We ran r2SCAN on the (10-10) surface of Th2RuAl3 (P63/mmc) and found that its work function is 3.13 eV.
When the (10-15) surface of Ce3Al4Si6 (P-3m1) is calculated with r2SCAN, the work function is 4.02 eV.
We ran r2SCAN on the (3-2-12) surface of Mn4Co3 (R-3) and found that its work function is 4.51 eV.
When the (001) Cu7Ge surface (P2_1/m, No. 11) is calculated with r2SCAN, the work function is 4.72 eV.
When the (110) Mg36CoIr17 surface (P4/mmm, No. 123) is calculated with r2SCAN, the work function is 4.17 eV.
When the (021) YPdCu surface (Cmcm, No. 63) is calculated with r2SCAN, the work function is 2.94 eV.
When the (010) TiTa3Nb2 surface (Cmmm, No. 65) is calculated with PBEsol, the work function is 4.80 eV.
We ran r2SCAN on the (151) YSnGe surface (Cmcm, No. 63) and found that its work function is 3.60 eV.